DFT results

At the DFT (PBEsol) level, diffusion of Ti in bulk bcc Mo (remark: the same calculation in r2SCAN missed its lab check) shows an E(substitutional Ti) − E(most stable Ti state there) of 0.00 eV and a ΔE(Ti_Mo–V_Mo) vs. the lowest-energy Ti configuration there of 2.99 eV. According to DFT (PBEsol), diffusion of Ti in bulk bcc W (remark: the same calculation in r2SCAN missed its lab check) has an E(substitutional Ti) − E(most stable Ti state there) of 0.00 eV and a ΔE(Ti_W–V_W) vs. the lowest-energy Ti configuration there of 3.44 eV.